First-principles data

[evGW0@r2SCAN] Nb3VFe4Sb4 (P-43m): theoretical band gap = 0.20 eV
[DFT-LDA] Hf2SnS6 (P-3m1), at 0.5 GPa: theoretical band gap = 0.60 eV
[r2SCAN meta-GGA] Ga₂Al₃O₈ (C2/m, no. 12), (010) biaxial strain, ε = -2%: longest Al bond length in the first coordination shell = 1.953 Å, strain component in the direction normal to (010) = 1.347 %
[DFT-LDA] Ba₃Lu₂S₆ (I4/mmm, no. 139): theoretical lowest direct bandgap = 1.333 eV
[r2SCAN meta-GGA] Be₂Zn₃S₂Se₃ (R3m, no. 160): harmonic mean of the directional hole effective masses = 0.404 m₀
[PET-MAD-S 1.6 (machine-learned potential)] Ca₃MgN (Pm3̄m, no. 221): longitudinal wave velocity of the polycrystalline aggregate = 5.970 km s⁻¹, polycrystalline transverse sound velocity = 3.556 km s⁻¹, Debye temperature ΘD from the average sound velocity = 401.3 K
[PET-OMAD-S (machine-learned potential)] TaV3Nb2Ru2 (Fmmm): bulk modulus = 207 GPa
[GGA-PBEsol] W₂Co₃Al (Cmmm, no. 65), (001) biaxial strain, ε = -2.4%: atomic volume = 12.0 Å^3/atom
[DFT-LDA] BaCa₂O₃ (Immm, no. 71): heat of formation = -3.12 eV/atom
[HSE06 hybrid DFT] ordered Cd₀.₇₅Zn₀.₂₅Te (Pm, no. 6): theoretical band gap = 1.63 eV
[GGA-PBEsol] FeCo2Sb (I4/mmm), -1% biaxial strain in the (001) plane: density of states within about 0.2 eV of the Fermi energy = 1.083 states/eV per atom, Fermi-surface average of vF = 2.454 10⁵ m/s, DOS spin polarization near EF = -45.69 %, largest local spin magnetic moment μ_spin = 2.664 Bohr magnetons, E_strain = 1.509 meV/atom, ⟨σ∥⟩ (tension positive) = -1.356 GPa
[HSE06 hybrid DFT] lonsdaleite (carbon) (P6₃/mmc, no. 194): theoretical band gap = 4.40 eV [expt.: C (diamond II, Fd-3m): band gap = 5.47 eV]
[HSE06 hybrid DFT] YbPdLi4 (F-43m): theoretical band gap = 0.00 eV
[GGA-PBEsol] silver perrhenate (I4̄, no. 82): elastic stiffness coefficient c33 = 4.76 GPa, elastic stiffness coefficient c44 = 1.24 GPa, ν (Hill average) = 0.349, longitudinal wave velocity of the polycrystalline aggregate = 1.110 km s⁻¹, polycrystalline transverse sound velocity = 0.534 km s⁻¹, Debye temperature ΘD from the average sound velocity = 57.71 K
[MACE-MPA-0 (machine-learned potential)] TaPd₄ (I4/m, no. 87) (remark: without LO-TO splitting): highest phonon wavenumber at q = 0 (without LO–TO splitting) = 189 cm^-1
[HSE06 hybrid DFT] V₄Au (I4/m, no. 87): lowest Γ-point phonon frequency excluding acoustic modes (imaginary reported as negative) = 143.5 cm^-1
[vdW-DF3-opt2] ZnHfSb (P4/nmm, no. 129): density of states within about 0.2 eV of the Fermi energy = 0.384 states/eV per atom
[GGA-PBEsol] B₂CSe (I4̄2d, no. 122), under 5 GPa pressure: atomic volume = 9.5 Å^3/atom
[r2SCAN0] CuAuZnGeS4 (I-4): atomic volume = 19.7 Å^3/atom
[HSE06 hybrid DFT] Pb3O4 (Pbam), +1.5% biaxial strain in the (100) plane, other dimensions held: theoretical lowest direct bandgap = 2.529 eV
[GGA-PBEsol] Ca₃AlGa₂Si₂TaO₁₄ (C2, no. 5): atomic volume = 12.1 Å^3/atom
[r2SCAN meta-GGA] HfMo₂CN₂ (I4mm, no. 107), in the HfNb₂CN₂ lattice: density of states within about 0.2 eV of the Fermi energy = 0.446 states/eV per atom, Drude ħω_p (rms average over x, y and z) = 5.328 eV, basal-plane Drude plasma energy ħω_p = 6.490 eV, intraband plasma energy for polarisation parallel to the c axis = 0.964 eV, directionally averaged resistivity–mean free path product = 10.17 10⁻¹⁶ Ω m², (ρλ)_ab = 6.885 10⁻¹⁶ Ω m²
[r2SCAN+SOC] ScAuAg (I4mm), +2% uniaxial strain along [110], other dimensions held: density of states within about 0.2 eV of the Fermi energy = 0.359 states/eV per atom, Fermi-surface average of vF = 5.570 10⁵ m/s, E_strain = 4.690 meV/atom, longitudinal stress in uniaxial tension (+) or compression (−) = 3.989 GPa
[GGA-PBEsol] Nb₃Mo₃PtAl (R3, no. 146): elastic stiffness coefficient c44 = 115.8 GPa, ν (Hill average) = 0.320, longitudinal wave velocity of the polycrystalline aggregate = 5.846 km s⁻¹, polycrystalline transverse sound velocity = 3.005 km s⁻¹, Debye temperature ΘD from the average sound velocity = 398.0 K
[r2SCAN meta-GGA] Cs₂AgYCl₆ (Fm3̄m, no. 225): ρ_calc = 3.652 g/cm^3, average distance from each atom to its closest neighbor = 2.869 Å, a-axis lattice constant = 10.71 Å, Y-site bond length averaged over the 6 nearest neighbours = 2.627 Å [expt.: a = 10.698 Å (cubic elpasolite (K2NaAlF6 type))]
[SOGGA] ordered Mg₀.₅Zn₀.₅BeS₂ (P4̄2m, no. 111), biaxially strained by +2% in the (001) plane, cell otherwise fixed (remark: without LO-TO splitting): highest phonon wavenumber at q = 0 (without LO–TO splitting) = 539 cm^-1
[r2SCAN meta-GGA] tantalum pentoxide (Cmmm, no. 65), under 9 GPa pressure (remark: without LO-TO splitting): highest phonon wavenumber at q = 0 (without LO–TO splitting) = 920 cm^-1
[PET-OMAD-S+D3(BJ) (machine-learned potential)] Ga₃TeSe₂ (Cm, no. 8), (001) biaxial strain, ε = -0.5%: atomic volume = 24.4 Å^3/atom
[GGA-PBEsol] HgInAsSe (R3m, no. 160): bulk modulus = 53 GPa
[r2SCAN meta-GGA] Cu₂Ga₂Ge (P3̄m1, no. 164), in the Rh₂Ga₂Ge lattice: average distance from each atom to its closest neighbor = 2.506 Å, Cu-site bond length averaged over the 11 nearest neighbours = 2.676 Å
[SCAN] Sn₂As₂Te₅ (P3̄m1, no. 164), (0001) biaxial strain, ε = -2% (remark: doubtful: the gap is so narrow that the bands may be crossed or inverted): theoretical band gap = 0.14 eV
[r2SCAN meta-GGA] NaCaClBr₂ (Cmcm, no. 63): heat of formation = -2.29 eV/atom